Crystal	Symmetry	System	Method	Remark	Result
CoCuIn2	P6/mmm	Cd_In (next to 6 Cu), 1 out of 18	r2SCAN+rVV10	-	density of states within about 0.4 eV of the Fermi level 0.354 states/eV per atom; spin polarisation near the Fermi level -27.29 %; largest spin moment on one atom 1.644 μB
(100) ordered Rb0.2Na0.8I surface	C2/m	13.4 Å thin film	HISS+SOC	-	calculated smallest direct gap 4.321 eV
(0001) D019 Co3Pt surface	P63/mmc	8.2 Å thin film	PBEsol	-	work function 5.23 eV
HfZrSe4I4	P1	-	r2SCAN+D3(BJ)	-	electron effective mass 1.65 electron masses
LiHTe	Pmc21	(110) surface, 7.4 Å film	LDA	-	ionization energy 5.23 eV
BeZn3HgTe5	P1	-	OFR2	doubtful: it includes the strain energy of another functional's geometry	energy of mixing from BeZn4Te5 and BeHg4Te5 in the I-4 structure 2.474 meV/atom
MgLa2GeO6	R-3	W substituting for La, 1 in 6	WC	doubtful: it includes the strain energy of another functional's geometry	substitution energy 8.65 eV
MnFe7	I4/mmm	Cr_Mn, 1 out of 4	r2SCAN	doubtful	density of states within about 0.4 eV of the Fermi level 0.540 states/eV per atom; spin polarisation near the Fermi level -9.99 %; net spin moment of the cell 65.02 μB; largest spin moment on one atom 2.862 μB
NiNb2S4Se2	-	sheet	r2SCAN	-	work function 5.50 eV
(10-10) Cu5In surface	P-62m	7.9 Å thin film	HSE06	-	density of states within about 0.2 eV of the Fermi level 0.289 states/eV per atom
LaCu7O12	Im-3	V_Cu^× (6-fold site), 40-atom simulation cell	PBEsol	-	density of states within about 0.4 eV of the Fermi level 0.553 states/eV per atom
AuTeH	P-1	V_H^×, 36-atom simulation cell	rVV10	-	mean outward shift of the defect site's first shell of neighbours 1.513 Å; largest shift of a host atom 2.841 Å